According to LDA, Al₂PAs in R3m has a mean electronic relative permittivity of 9.015.